Simulation summary

r2SCAN predicts that a Cu_{i} center in diamond cubic silicon (Fd-3m) (defect charge of +1) (remark: rough, as an atom is too loosely held to be harmonic) has an onsite force constant Φii of the copper atom along any direction of 2.6 eV/Å².

PBEsol predicts that a Cu_{In} center in bixbyite indium oxide (Ia-3) (In site with S6 symmetry, neutral charge state, 2 unpaired electrons) has an on-site IFC of Cu (softest axis) of 10.0 eV/Å², a middle eigenvalue of the on-site force-constant matrix of Cu of 13.0 eV/Å² and a largest eigenvalue of the on-site force-constant matrix of Cu of 13.0 eV/Å².

r2SCAN predicts that interstitial Cu in zinc-blende GaAs (F-43m) (charge +1) (remark: rough, as an atom is too loosely held to be harmonic) has an on-site IFC of Cu (softest axis) of 0.6 eV/Å², a middle eigenvalue of the on-site force-constant matrix of Cu of 6.4 eV/Å² and a largest eigenvalue of the on-site force-constant matrix of Cu of 6.4 eV/Å².

PBEsol gives a Cu_{i} center in zincblende aluminum arsenide (F-43m) (defect charge of +1) an onsite force constant Φii of the copper atom along any direction of 2.4 eV/Å².